{"formula": "KNa2VO4", "sg": "I-42m, tetragonal", "xc": "DFT-r2SCAN", "ρ [g/cc]": 2.78, "signed distance to the hull of all other phases (positive above) [meV/atom]": 1, "atomization energy per atom [eV/atom]": 4.74}